Calculated properties

Y2B4C (Immm, no. 71) by r2SCAN -> average Y Bader charge 1.73 e, average B Bader charge -0.22 e, average C Bader charge -2.57 e
La3Ru3Zn8 (Immm, no. 71) by r2SCAN -> intensity reflection coefficient at 450 nm 57 %, intensity reflection coefficient at 550 nm 59 %, intensity reflection coefficient at 633 nm 62 %, intensity reflection coefficient at 650 nm 63 %
MnAsS4 (C2/m, no. 12) by r²SCAN+rVV10 -> bulk elastic modulus 41 GPa
PbMnOsO6 (P-31c) by r²SCAN+U -> highest spin moment in any atom-centred sphere 2.59 μ_B
FeCo15Ni4 (P4/mmm), 57Fe Mössbauer spectrum by r2SCAN -> isomer shift at Fe nuclei relative to bcc Fe 0.01 mm/s, quadrupole splitting ΔEQ of Fe -0.12 mm/s, principal component of the electric field gradient at the iron site -0.71 ×10²¹ V/m², asymmetry parameter of the electric field gradient at Fe 0.00, spin magnetic moment within the sphere around the iron atom 2.91 μ_B
Ba2AgSn2 (C2/m, no. 12) by r2SCAN -> elastic constant C44 24.3 GPa, elastic constant C55 18.6 GPa, elastic constant C66 15.6 GPa, elastic constant C15 -6.0 GPa, elastic constant C25 0.6 GPa, elastic constant C35 -5.0 GPa
Na3TeF (Pm-3m) by r2SCAN -> B/G ratio 1.40, longitudinal acoustic velocity 4.28 km s⁻¹, shear sound velocity 2.59 km s⁻¹, average speed of sound 2.86 km s⁻¹, Debye temperature TD 312 K, κ_min 0.71 W/mK
YCu7O12 (Im-3, no. 204) by r2SCAN -> magnetic moment 0.00 Bohr magnetons per atom
CrRu4Ga3 (I4/mmm, no. 139) by r2SCAN -> imaginary dielectric function ε2 (interband only) at 0.5 eV 52, imaginary dielectric function ε2 (interband only) at 0.75 eV 33, imaginary dielectric function ε2 (interband only) at 1 eV 23, imaginary dielectric function ε2 (interband only) at 1.25 eV 20, imaginary dielectric function ε2 (interband only) at 1.5 eV 22, imaginary dielectric function ε2 (interband only) at 2 eV 20
Pd3Ag2Sb2 (R-3m, no. 166) by r2SCAN -> modulus of rigidity (G) 16.9 GPa, Young's modulus E 48.1 GPa, Poisson ratio 0.43, density 10.1 g/cc, bulk modulus under hydrostatic loading 106 GPa, universal anisotropy 18
KVO2(SeO4)·H2O (P2_1/c, no. 14) by r²SCAN shifted to the HSE06 gap -> lowest photon energy with direct absorption coefficient α_dir ≥ 1 μm⁻¹ 4.68 eV, theoretical absorption onset energy minus bandgap 0.19 eV, lowest photon energy with direct absorption coefficient α_dir ≥ 10 μm⁻¹ 5.30 eV, direct-transition absorption coefficient α(589 nm) 0.00 per μm, ideal solar cell efficiency for a 0.5 μm thick absorber with direct absorption only 0.0 %
PdSn4As2 (C2/m, no. 12), 119Sn Mössbauer parameters by r²SCAN+rVV10 -> ⟨δ⟩ relative to CaSnO3 or SnO2 2.36 mm/s